{"formula": "gas-phase dissociative electron attachment e⁻ + Si(tBu)Cl3 → Si(tBu)Cl2⁻ + Cl", "xc": "B2GP-PLYP-D3(BJ)//ωB97X-D3(BJ)", "remark": "not checked against measurements", "0 K thermochemical threshold energy [eV]": 2.56}
{"formula": "the gas-phase dissociative electron attachment e⁻ + RhH(chd) → RhH⁻ + chd", "case": "chd: 1,3-cyclohexadiene", "xc": "B2GP-PLYP-D3(BJ)//ωB97X-D3(BJ)", "remark": "not checked against measurements; spin-contaminated", "0 K thermochemical threshold energy [eV]": 1.86}
{"formula": "reaction NbOCl3(g) + e⁻ → NbCl3⁺(g) + O(g) + 2e⁻", "xc": "B2GP-PLYP-D3(BJ)//ωB97X-D3(BJ)", "remark": "not checked against measurements", "0 K thermochemical threshold energy [eV]": 15.66}
{"formula": "gas-phase dissociative ionization e⁻ + Rh(allyl)(CO)3 → Rh(CO)3⁺ + allyl + 2 e⁻", "xc": "B2GP-PLYP-D3(BJ)//ωB97X-D3(BJ)", "remark": "not checked against measurements", "0 K thermochemical threshold energy [eV]": 10.27}
{"formula": "gas-phase dissociative electron attachment e⁻ + Zn(SMe)2 → Zn(SMe) + SMe⁻", "xc": "PBE0-D3(BJ)//ωB97X-D3(BJ)", "remark": "not checked against measurements", "0 K thermochemical threshold energy [eV]": 1.51}
{"formula": "gas-phase dissociative electron attachment e⁻ + c-C4H7F → C4H6F (SMILES F[C]1CCC1) + H⁻", "case": "parent molecule: fluorocyclobutane", "xc": "B2GP-PLYP-D3(BJ)//ωB97X-D3(BJ)", "remark": "not checked against measurements", "0 K thermochemical threshold energy [eV]": 3.63}
{"formula": "dissociative ionization of gaseous W(PF3)2 by electron impact to give W(PF3) + PF3⁺ + 2 e⁻", "xc": "ωB97M-V//ωB97X-D3(BJ)", "remark": "not checked against measurements; a ground state's spin is unsure", "0 K thermochemical threshold energy [eV]": 13.06}
{"formula": "gas-phase ion-pair formation e⁻ + RhCp(PMe3) → RhCp⁻ + PMe3⁺ + e⁻", "xc": "PBE0-D3(BJ)//ωB97X-D3(BJ)", "remark": "not checked against measurements; a ground state's spin is unsure", "0 K thermochemical threshold energy [eV]": 8.97}
{"formula": "gas-phase DEA reaction SiCl2Br2 + e⁻ → SiClBr2⁻ + Cl", "xc": "B2GP-PLYP-D3(BJ)//ωB97X-D3(BJ)", "remark": "not checked against measurements", "0 K thermochemical threshold energy [eV]": 1.49}
{"formula": "gas-phase ion-pair formation e⁻ + IrCp(CNMe) → IrCp⁺ + CNMe⁻ (as loosely held pieces) + e⁻", "case": "CNMe: methyl isocyanide", "xc": "B2GP-PLYP-D3(BJ)//ωB97X-D3(BJ)", "remark": "not checked against measurements; a ground state's spin is unsure", "0 K thermochemical threshold energy [eV]": 9.62}
{"formula": "gas-phase DEA reaction VO2F + e⁻ → VOF⁻ + O", "xc": "ωB97M-V//ωB97X-D3(BJ)", "remark": "not checked against measurements; unsure, as CCSD(T) disagrees", "0 K thermochemical threshold energy [eV]": 3.58}
{"formula": "electron-impact dissociative attachment of PdH2 gas forming PdH and H⁻", "xc": "B2GP-PLYP-D3(BJ)//ωB97X-D3(BJ)", "remark": "not checked against measurements; a species has a lower, rearranged form", "0 K thermochemical threshold energy [eV]": 0.55}